Calculated properties

With r2SCAN+rVV10, we obtain for SnWO5 (P-1, triclinic) a density of 7.48 g/cm³.
With r2SCAN, we obtain for Sc2Ag3Sb3 (R3c, rhombohedral) a density of 6.76 g/cm³, an energy above competing phases of 92 meV/atom, a cohesive energy of 3.51 eV/atom and a states at Fermi level of 0.07 per eV per atom.